Simulation summary

| Formula | System | Theory | Remark | Electron affinity [eV] |
|---|---|---|---|---|
| PbO | sheet | HSE06@PBE | - | 1.95 |
| HfSeO | 2D form, both in-plane lattice constants changed by +1% | DFT-r2SCAN | doubtful | 2.22 |
| Mn2AsPS6 | sheet, +6% biaxial strain in its plane | DFT-r2SCAN | doubtful | 5.98 |
| tungsten molybdenum selenide (WMoSe4) | 2D form, both in-plane lattice constants changed by +3% | DFT-PBEsol | - | 4.10 |
| Sb4S3SeTe2 | 2D form, uniaxially strained in-plane by -1.2%, normal to a shortest lattice vector | DFT-PBEsol | doubtful | 4.53 |
| BiSbSeTe2 | sheet, +1% biaxial strain in its plane | r²SCAN+D3(BJ) | doubtful | 4.44 |
| cadmium iodide (CdI2) | 2D form | PBE+D3(BJ) | - | 3.85 |
| ZrSeTe | 2D form, both in-plane lattice constants changed by +2% | MS2 | doubtful | 4.85 |
| bismuth indium selenide (BiInSe3) | 2D form, uniaxially strained in-plane by +2.4%, normal to a shortest lattice vector | DFT-PBEsol | - | 4.96 |
| Ge2SiP3 | 2D form, both in-plane lattice constants changed by +1.5% | PBE+D3(BJ) | - | 4.10 |
| HgGeS2 | 2D form | DFT-HSE06 | doubtful | 5.55 |
| HfSSe | 2D form | DFT-PBEsol | - | 5.08 |
| ZrTe2I2 | 2D form | DFT (LDA) | - | 4.58 |
| tungsten molybdenum sulfide (WMoS4) | 2D form, +2% in-plane uniaxial strain perpendicular to the shortest lattice vector, other dimensions fixed | HSE06@PBE | - | 3.93 |
| Pb2SSe | 2D form, uniaxially strained in-plane by -1%, normal to a shortest lattice vector | HSE06@PBE | doubtful | 2.91 |
| GeBi2STe3 | sheet, +3% uniaxial strain in its plane, at right angles to a shortest lattice vector | DFT (LDA) | doubtful | 5.39 |
| SnGeSeTe | 2D form, uniaxially strained in-plane by +0.8%, normal to a shortest lattice vector | HSE06@PBE | doubtful | 3.09 |
| ScSbSe2Te | 2D form | HSE06+D3(BJ) | doubtful | 3.88 |
| Sn2SSe3 | sheet | DFT-PBE | - | 5.30 |
| GeSe | sheet, +3.2% biaxial strain in its plane | HSE06@PBE | - | 3.40 |
| B2PN | 2D form | DFT-r2SCAN | - | 2.97 |
| HfW2S3Se3 | 2D form, both in-plane lattice constants changed by +1% | DFT-PBE | doubtful | 5.35 |
| Li4OI2 | 2D form, both in-plane lattice constants changed by +2.25% | DFT-HSE06 | - | 1.34 |
| magnesium tin bromide (Mg2SnBr6) | 2D form, both in-plane lattice constants changed by +3% | DFT (LDA) | - | 4.08 |
| Hf6S10TeSe | 2D form, both in-plane lattice constants changed by +3% | DFT-HSE06 | - | 4.68 |
| HfZrS2Se2 | 2D form, both in-plane lattice constants changed by +3% | DFT-PBEsol | - | 5.24 |
| AlB3N2P2 | 2D form, both in-plane lattice constants changed by +1.5% | DFT-PBE | doubtful | 3.62 |
| SrO | sheet | DFT-PBEsol | - | 1.19 |
| SnScSbTe4 | 2D form | DFT-r2SCAN | doubtful | 3.89 |
| SnGeS2 | 2D form, uniaxially strained in-plane by -0.75%, normal to a shortest lattice vector | DFT (LDA) | - | 4.11 |
| lead titanium bromide (PbTiBr6) | 2D form, uniaxial strain of +1.6% parallel to the shortest primitive vector | DFT-PBEsol | - | 5.24 |
| GeSSe | sheet, +3% biaxial strain in its plane | DFT-PBEsol | doubtful | 6.08 |